1. (2×1) Si(001) with Cl termination everywhere else, band of the Si-H stretch of SiH bonded to three Si (one mode per cell) at the reacting site after the step H2Se(g) → SeH* + H* (at the two atoms of one dimer (bare Si and bare Si)), 2.4 nm² cell: r²SCAN+rVV10 (remark: the product may have lower forms) mean length of the stretching bonds 1.488 Å, Cartesian force constant between the bond's two atoms (along the bond) 16.6 eV/Å²
2. amorphous SiO2 surface carrying 4.1 × 10¹⁴ OH/cm², band of the antisymmetric C-H stretch of CH3 bonded to N (the higher in wavenumber of 2 such; 3 modes per cell) at the reacting site before the step O-H* + O-Hf(NEtMe)3* → (O)2Hf(NEtMe)2* + HNEtMe (earlier: Hf(NEtMe)4 binds at O-H and loses NEtMe as HNEtMe), 1.5 nm² cell: rev-vdW-DF2 (remark: one small patch, and a learned potential made the glass) mean length of the stretching bonds 1.102 Å